Relaxed structures from a DFT study of Ti(OiPr)4 adsorbed on a free monolayer of WS2

They can include metastable forms and reference structures, such as a clean host or a free molecule. Learned potentials proposed many of the starting structures, and made any amorphous part.

A slab (C12H28O4S32TiW16), relaxed in r2SCAN+rVV10 with the first atom held:
93
Lattice="12.6823 0 0 -6.3411 10.9832 0 0 0 27" pbc="T T F"
S 1.585 0.915 5
S 4.757 0.912 5.005
S 7.926 0.912 5.007
S 11.095 0.913 5.005
S 0 3.661 5.006
S 3.17 3.66 5.006
S 6.341 3.659 5.007
S 9.511 3.659 5.007
S -1.584 6.406 5.007
S 1.584 6.404 5.009
S 4.754 6.405 5.006
S 7.927 6.404 5.006
S -3.168 9.151 5.004
S -0.001 9.151 5.009
S 3.17 9.151 5.008
S 6.339 9.151 5.003
W -0.001 1.829 6.566
W 3.17 1.828 6.565
W 6.341 1.828 6.568
W 9.512 1.828 6.569
W -1.585 4.575 6.568
W 1.585 4.573 6.571
W 4.756 4.575 6.568
W 7.926 4.574 6.57
W -3.171 7.321 6.567
W -0.001 7.32 6.571
W 3.171 7.32 6.57
W 6.341 7.32 6.566
W -4.756 10.067 6.563
W -1.587 10.067 6.571
W 1.584 10.067 6.57
W 4.756 10.067 6.57
S 1.583 0.913 8.118
S 4.754 0.917 8.131
S 7.926 0.914 8.133
S 11.097 0.916 8.132
S -0.004 3.657 8.131
S 3.174 3.654 8.13
S 6.34 3.659 8.132
S 9.513 3.659 8.132
S -1.587 6.405 8.134
S 1.585 6.406 8.132
S 4.757 6.405 8.133
S 7.926 6.407 8.131
S -3.177 9.15 8.129
S -0.001 9.151 8.133
S 3.17 9.15 8.131
S 6.346 9.15 8.125
H 1.73 4.56 10.309
H 4.798 9.906 10.359
H -1.647 10.08 10.369
O 0.03 0.065 10.918
O 3.023 0.108 10.901
O 1.453 2.651 10.917
H 6.626 8.426 11.138
C 1.604 4.012 11.253
H -0.524 4.34 11.301
C 5.344 10.154 11.281
C -2.18 10.354 11.291
H -3.256 8.487 11.354
Ti 1.515 0.932 11.482
H 5.353 1.142 11.579
H 3.731 3.833 11.554
H 10.345 0.778 11.798
C 0.346 4.52 11.936
C 5.935 8.877 11.853
C -2.603 9.078 11.999
C 5.076 0.244 12.134
C 2.857 4.209 12.09
H 0.419 5.593 12.128
H 5.15 8.152 12.08
C 4.38 10.836 12.238
H 3.014 5.267 12.311
H -1.732 8.472 12.26
H -0.353 10.688 12.4
H 3.531 10.185 12.459
H 6.484 9.097 12.773
H 0.196 4.003 12.886
H -3.148 9.32 12.916
H 2.767 3.664 13.034
H 4.566 0.545 13.053
H 11.23 0.093 13.175
O 1.507 0.877 13.261
H -0.515 2.044 14.484
C 1.201 0.741 14.629
H -5.744 10.812 14.742
H 0.976 2.85 14.998
C 0.385 1.936 15.09
H -3.285 10.706 15.067
H 3.107 1.478 15.302
C 2.489 0.585 15.419
H 0.089 1.818 16.134
H 2.272 0.449 16.48

A slab (C12H28O4S32TiW16), relaxed in r2SCAN+rVV10 with the first atom held:
93
Lattice="12.6823 0 0 -6.3411 10.9832 0 0 0 27" pbc="T T F"
S 1.585 0.915 5
S 4.756 0.914 5.002
S 7.927 0.916 5.001
S 11.097 0.916 4.998
S 0.001 3.659 4.993
S 3.169 3.659 4.995
S 6.338 3.657 4.992
S 9.512 3.658 4.99
S -1.585 6.41 4.994
S 1.585 6.409 4.997
S 4.753 6.409 4.995
S 7.926 6.409 4.992
S -3.17 9.153 5.001
S -0.001 9.156 5
S 3.169 9.155 4.999
S 6.341 9.156 4.997
W 7.925 4.575 6.55
W -0.001 1.83 6.562
W 3.17 1.831 6.561
W 6.342 1.832 6.563
W 9.514 1.833 6.562
W -1.586 4.577 6.552
W 1.585 4.577 6.556
W 4.754 4.577 6.555
W -3.171 7.321 6.559
W 0 7.323 6.559
W 3.17 7.323 6.56
W 6.339 7.323 6.555
W -4.756 10.067 6.562
W -1.585 10.067 6.564
W 1.585 10.069 6.563
W 4.756 10.069 6.56
S 1.585 0.915 8.123
S 4.755 0.916 8.125
S 7.931 0.917 8.125
S 11.096 0.914 8.125
S -0.003 3.667 8.116
S 3.17 3.663 8.122
S 6.341 3.669 8.116
S 9.511 3.669 8.113
S -1.582 6.402 8.119
S 1.584 6.405 8.122
S 4.756 6.406 8.12
S 7.919 6.4 8.112
S -3.172 9.149 8.126
S 0.001 9.152 8.127
S 3.171 9.154 8.124
S 6.34 9.151 8.123
H -3.246 7.013 10.223
H 6.39 1.906 10.271
H 0.078 1.961 10.342
O 10.937 2.653 10.886
O 7.981 2.975 10.924
H 0.303 4.301 11.139
C 6.826 2.219 11.231
C -0.435 2.277 11.262
H 7.32 6.303 11.306
C -3.25 6.733 11.284
H 5.58 3.973 11.358
O -2.897 5.37 11.36
H 7.939 0.388 11.455
Ti 9.547 3.603 11.582
H -1.213 7.372 11.57
H 11.658 0.262 11.743
H 7.72 7.983 11.704
C 0.312 3.467 11.844
C 8.032 6.943 11.832
H -2.421 8.63 11.883
C 7.206 0.974 12.014
C 5.814 3.089 11.955
C -2.199 7.566 11.995
H 4.889 2.536 12.131
H 1.35 3.207 12.063
H 6.328 0.349 12.192
C -0.493 1.093 12.211
H 0.514 0.759 12.473
H -0.166 3.796 12.772
H 6.216 3.412 12.918
H 8.002 6.698 12.897
H 7.643 1.251 12.976
H 11.661 1.369 13.127
H -2.175 7.324 13.06
O 9.552 3.363 13.363
H -2.631 5.069 14.369
H 7.6 4.741 14.518
C 9.651 4.068 14.587
H -1.088 3.242 15.041
C 8.266 4.206 15.197
H 7.843 3.218 15.389
C 10.612 3.332 15.504
H 10.234 2.328 15.711
H 8.313 4.755 16.14
H -1.96 3.864 16.451

A slab (C12H28O4S32TiW16), relaxed in r2SCAN+rVV10 with the first atom held:
93
Lattice="12.6823 0 0 -6.3411 10.9832 0 0 0 27" pbc="T T F"
S 1.585 0.915 5
S 4.757 0.914 5.001
S 7.931 0.913 5.005
S 11.099 0.913 5.007
S 0.003 3.66 5.002
S 3.174 3.66 5.004
S 6.344 3.662 5.005
S 9.514 3.659 5.007
S -1.583 6.407 5.005
S 1.588 6.408 5.005
S 4.758 6.405 5.007
S 7.929 6.405 5.006
S -3.169 9.152 5.004
S 0.003 9.152 5.006
S 3.173 9.151 5.007
S 6.342 9.151 5.005
W 0.004 1.829 6.566
W 3.17 1.827 6.564
W 6.344 1.829 6.563
W 9.515 1.829 6.569
W -1.582 4.576 6.566
W 1.589 4.576 6.564
W 4.758 4.573 6.569
W 7.93 4.575 6.569
W -3.168 7.322 6.567
W 0.002 7.321 6.567
W 3.173 7.321 6.569
W 6.345 7.321 6.568
W -4.755 10.07 6.565
W -1.584 10.068 6.567
W 1.588 10.067 6.569
W 4.758 10.066 6.569
S 1.587 0.913 8.13
S 4.758 0.92 8.121
S 7.927 0.915 8.131
S 11.102 0.914 8.131
S 0.006 3.662 8.121
S 3.168 3.655 8.13
S 6.345 3.655 8.13
S 9.517 3.66 8.132
S -1.583 6.406 8.131
S 1.586 6.404 8.13
S 4.76 6.406 8.129
S 7.929 6.406 8.132
S -3.173 9.153 8.128
S 0.002 9.152 8.13
S 3.173 9.151 8.133
S 6.346 9.153 8.131
H 4.73 4.497 10.29
H -1.693 10.095 10.252
H -0.768 2.518 10.534
H 5.988 1.087 10.943
H 0.088 4.807 10.938
O 3.404 0.511 11.025
H 2.543 5.448 10.958
O 1.157 2.403 11.15
H 3.839 6.636 11.18
C -1.881 10.572 11.224
C -0.189 2.727 11.445
C 4.473 4.578 11.356
C 3.444 5.68 11.529
C 5.732 0.3 11.655
O 3.925 3.34 11.75
H 0.225 10.578 11.708
C -0.3 4.208 11.764
H 6.231 5.749 11.79
H -3.221 9.003 11.842
Ti 2.76 1.985 11.876
H -1.342 4.49 11.935
H 6.448 4.002 11.999
C 5.751 4.831 12.135
C -2.318 9.497 12.205
H 12.072 0.793 12.297
H -1.534 8.747 12.328
H 5.603 0.758 12.64
C -0.718 1.845 12.563
H 3.171 5.779 12.583
H 10.908 2.053 12.743
H 0.278 4.444 12.662
H 5.534 4.932 13.202
H -2.537 9.943 13.179
H -0.161 2.024 13.486
O 2.571 1.615 13.628
H 3.034 4.128 14.448
H 4.965 2.462 14.473
C 2.908 2.039 14.935
H 4.675 0.8 15.021
H 1.416 3.602 14.95
C 2.485 3.484 15.139
C 4.396 1.843 15.172
H 2.346 1.397 15.627
H 4.666 2.13 16.19
H 2.694 3.81 16.159

A slab (C12H28O4S32TiW16), relaxed in r2SCAN+rVV10 with the first atom held:
93
Lattice="12.6823 0 0 -6.3411 10.9832 0 0 0 27" pbc="T T F"
S 1.585 0.915 5
S 4.754 0.918 4.991
S 7.927 0.917 4.99
S 11.098 0.917 4.993
S -0.002 3.663 4.996
S 3.171 3.663 4.996
S 6.34 3.666 4.992
S 9.511 3.664 4.994
S -1.588 6.409 4.998
S 1.585 6.41 4.996
S 4.756 6.411 4.998
S 7.925 6.411 4.999
S -3.175 9.152 4.997
S -0.001 9.153 4.992
S 3.17 9.154 4.994
S 6.343 9.153 4.998
W -0.001 1.831 6.559
W 3.171 1.832 6.558
W 6.341 1.835 6.552
W 9.511 1.832 6.555
W -1.587 4.578 6.559
W 1.585 4.578 6.556
W 4.757 4.579 6.558
W 7.925 4.578 6.557
W -3.172 7.324 6.562
W -0.002 7.325 6.558
W 3.17 7.326 6.559
W 6.34 7.324 6.563
W -4.757 10.069 6.563
W -1.587 10.069 6.553
W 1.583 10.07 6.555
W 4.755 10.069 6.555
S 1.585 0.919 8.124
S 4.76 0.915 8.113
S 7.924 0.919 8.108
S 11.094 0.913 8.118
S 0 3.664 8.119
S 3.17 3.664 8.12
S 6.341 3.662 8.121
S 9.508 3.66 8.119
S -1.585 6.408 8.124
S 1.584 6.408 8.12
S 4.754 6.408 8.124
S 7.926 6.406 8.124
S -3.168 9.156 8.124
S -0.003 9.158 8.118
S 3.17 9.16 8.119
S 6.338 9.156 8.124
H -1.476 2.624 10.348
H 1.538 8.277 10.355
H 4.683 2.542 10.462
O 9.483 1.714 10.888
O 1.459 10.222 10.91
H 4.62 0.119 11.028
O 6.535 1.946 11.023
H 9.612 4.319 11.202
C 10.639 2.428 11.27
C 1.568 8.866 11.284
H 3.721 8.925 11.312
C 5.185 2.173 11.368
Ti 7.965 0.943 11.509
H -0.553 8.644 11.6
H 11.765 0.638 11.692
C 4.518 0.88 11.804
C 10.252 3.76 11.887
H 3.455 1.036 12
C 2.903 8.617 11.966
H 5.612 4.16 12.093
H -1.545 4.363 12.101
C 0.379 8.469 12.141
C 11.498 1.573 12.188
H 3.027 7.557 12.2
C 5.109 3.254 12.434
H 0.432 7.411 12.41
H -0.267 2.1 12.459
H 4.989 0.504 12.718
H 4.068 3.495 12.662
H 9.705 3.599 12.819
H 2.964 9.191 12.895
H 10.946 1.337 13.102
H 0.364 9.063 13.059
O 8.012 0.894 13.289
H 5.594 2.908 13.351
H 7.846 3.176 14.603
C 7.762 1.019 14.669
H 6.672 0.989 14.813
H 9.376 2.396 15.041
H 1.669 9.883 15.021
C 8.291 2.354 15.164
H 3.134 10.844 15.266
C 2.051 10.83 15.403
H 8.058 2.489 16.222
H 1.835 10.887 16.471

The free adsorbate (C12H28O4Ti), relaxed in r2SCAN+rVV10:
45
C12H28O4Ti
Ti 0.288 0.18 -0.788
C -1.427 3.164 -1.06
C 0.055 3.132 -1.401
C 0.901 3.815 -0.339
O 0.497 1.8 -1.573
H -2.005 2.63 -1.815
H -1.601 2.684 -0.093
H -1.789 4.192 -1.004
H 0.208 3.64 -2.363
H 0.773 3.308 0.62
H 1.957 3.775 -0.609
H 0.609 4.861 -0.224
C -1.938 -2.624 -1.464
C -2.467 -1.213 -1.281
C -3.579 -1.14 -0.248
O -1.424 -0.352 -0.883
H -1.112 -2.633 -2.176
H -1.574 -3.01 -0.508
H -2.724 -3.288 -1.829
H -2.849 -0.844 -2.243
H -3.922 -0.112 -0.129
H -4.427 -1.758 -0.549
H -3.214 -1.498 0.717
C -1.038 0.85 2.55
C 0.132 -0.064 2.226
C 1.23 0.006 3.272
O 0.682 0.294 0.971
H -1.491 0.575 3.504
H -0.696 1.885 2.613
H -1.799 0.779 1.771
H -0.235 -1.099 2.159
H 1.608 1.028 3.346
H 2.059 -0.648 3.001
H 0.852 -0.298 4.25
C 1.944 -2.904 -0.216
C 2.409 -1.94 -1.296
C 3.675 -1.201 -0.895
O 1.389 -1.005 -1.591
H 2.708 -3.657 -0.013
H 1.03 -3.413 -0.524
H 1.745 -2.356 0.708
H 2.596 -2.501 -2.221
H 4.495 -1.901 -0.725
H 3.97 -0.501 -1.678
H 3.499 -0.639 0.026
